Computed values

Calculations on non-crystalline Sb38S24Te24Se14 with r²SCAN+rVV10 (remark: a learned potential made the glass) yield a c_v (harmonic, 500 K) of 0.257 J/g·K and a c_v (harmonic, 600 K) of 0.258 J/g·K.
With r²SCAN+rVV10, we obtain for non-crystalline Si10B42C41H7 (density 2.721 g/cm³) (remark: a learned potential made the glass; the glass is under strong stress) a c_v (harmonic, 100 K) of 0.138 J/g·K, a c_v (harmonic, 150 K) of 0.316 J/g·K, a c_v (harmonic, 200 K) of 0.512 J/g·K, a c_v (harmonic, 250 K) of 0.704 J/g·K, a c_v (harmonic, 300 K) of 0.880 J/g·K and a c_v (harmonic, 400 K) of 1.17 J/g·K.
Calculations on non-crystalline 24.2Ga2O3-42.2SnO2-33.5ZnO (mol%) with r²SCAN+rVV10 (remark: a learned potential made the glass) yield a c_v (harmonic, 100 K) of 0.186 J/g·K, a c_v (harmonic, 150 K) of 0.276 J/g·K, a c_v (harmonic, 200 K) of 0.346 J/g·K, a c_v (harmonic, 250 K) of 0.399 J/g·K, a c_v (harmonic, 300 K) of 0.438 J/g·K and a c_v (harmonic, 400 K) of 0.487 J/g·K.
With r²SCAN+rVV10, we obtain for non-crystalline 81.8Al2O3-18.2SiO2 (mol%) (remark: a learned potential made the glass) a c_v (harmonic, 100 K) of 0.218 J/g·K, a c_v (harmonic, 150 K) of 0.391 J/g·K, a c_v (harmonic, 200 K) of 0.546 J/g·K, a c_v (harmonic, 250 K) of 0.675 J/g·K, a c_v (harmonic, 300 K) of 0.778 J/g·K and a c_v (harmonic, 400 K) of 0.922 J/g·K.
With r²SCAN+rVV10, we obtain for amorphous Nb53Ti47 oxide (remark: a learned potential made the glass) a c_v (harmonic, 100 K) of 0.212 J/g·K, a c_v (harmonic, 150 K) of 0.332 J/g·K, a c_v (harmonic, 200 K) of 0.426 J/g·K, a c_v (harmonic, 250 K) of 0.498 J/g·K, a c_v (harmonic, 300 K) of 0.551 J/g·K and a c_v (harmonic, 400 K) of 0.621 J/g·K.
Calculations on amorphous Si66Na34 oxide with r²SCAN+rVV10 (remark: a learned potential made the glass) yield a c_v (harmonic, 500 K) of 1.01 J/g·K and a c_v (harmonic, 600 K) of 1.06 J/g·K.
With r²SCAN+rVV10, we obtain for non-crystalline As33Sb32Te35 (remark: a learned potential made the glass) a c_v (harmonic, 500 K) of 0.228 J/g·K and a c_v (harmonic, 600 K) of 0.228 J/g·K.
With r²SCAN+rVV10, we obtain for non-crystalline 89SiO2-11MgO (mol%) (remark: a learned potential made the glass) a c_v (harmonic, 100 K) of 0.267 J/g·K, a c_v (harmonic, 150 K) of 0.421 J/g·K, a c_v (harmonic, 200 K) of 0.550 J/g·K, a c_v (harmonic, 250 K) of 0.658 J/g·K, a c_v (harmonic, 300 K) of 0.748 J/g·K and a c_v (harmonic, 400 K) of 0.886 J/g·K.
Calculations on amorphous Zr90Al10 oxide with r²SCAN+rVV10 (remark: a learned potential made the glass) yield a c_v (harmonic, 500 K) of 0.564 J/g·K and a c_v (harmonic, 600 K) of 0.583 J/g·K.
With r²SCAN+rVV10, we obtain for non-crystalline As33Ga12Se31Te24 (remark: a learned potential made the glass) a c_v (harmonic, 100 K) of 0.204 J/g·K, a c_v (harmonic, 150 K) of 0.240 J/g·K, a c_v (harmonic, 200 K) of 0.257 J/g·K, a c_v (harmonic, 250 K) of 0.265 J/g·K, a c_v (harmonic, 300 K) of 0.271 J/g·K and a c_v (harmonic, 400 K) of 0.276 J/g·K.
With r²SCAN+rVV10, we obtain for non-crystalline Ge46S49Te5 (remark: a learned potential made the glass) a c_v (harmonic, 500 K) of 0.434 J/g·K and a c_v (harmonic, 600 K) of 0.439 J/g·K.
With r²SCAN+rVV10, we obtain for non-crystalline As44Ga20Se36 (remark: a learned potential made the glass) a c_v (harmonic, 100 K) of 0.221 J/g·K, a c_v (harmonic, 150 K) of 0.270 J/g·K, a c_v (harmonic, 200 K) of 0.294 J/g·K, a c_v (harmonic, 250 K) of 0.306 J/g·K, a c_v (harmonic, 300 K) of 0.313 J/g·K and a c_v (harmonic, 400 K) of 0.321 J/g·K.
With r²SCAN+rVV10, we obtain for amorphous Hf57Zr23Ta15Si5 oxide (remark: a learned potential made the glass) a c_v (harmonic, 100 K) of 0.128 J/g·K, a c_v (harmonic, 150 K) of 0.192 J/g·K, a c_v (harmonic, 200 K) of 0.243 J/g·K, a c_v (harmonic, 250 K) of 0.281 J/g·K, a c_v (harmonic, 300 K) of 0.309 J/g·K and a c_v (harmonic, 400 K) of 0.346 J/g·K.
With r²SCAN+rVV10, we obtain for non-crystalline 74ZnO-26GeO2 (mol%) (remark: a learned potential made the glass) a c_v (harmonic, 100 K) of 0.237 J/g·K, a c_v (harmonic, 150 K) of 0.332 J/g·K, a c_v (harmonic, 200 K) of 0.404 J/g·K, a c_v (harmonic, 250 K) of 0.458 J/g·K, a c_v (harmonic, 300 K) of 0.498 J/g·K and a c_v (harmonic, 400 K) of 0.549 J/g·K.
With r²SCAN+rVV10, we obtain for amorphous In50Ga30Ge20 oxide (remark: a learned potential made the glass) a c_v (harmonic, 500 K) of 0.488 J/g·K and a c_v (harmonic, 600 K) of 0.505 J/g·K.
With r²SCAN+rVV10, we obtain for non-crystalline Hf0.89Al0.11O0.912N0.688 (remark: a learned potential made the glass) a c_v (harmonic, 100 K) of 0.112 J/g·K, a c_v (harmonic, 150 K) of 0.162 J/g·K, a c_v (harmonic, 200 K) of 0.204 J/g·K, a c_v (harmonic, 250 K) of 0.236 J/g·K, a c_v (harmonic, 300 K) of 0.259 J/g·K and a c_v (harmonic, 400 K) of 0.291 J/g·K.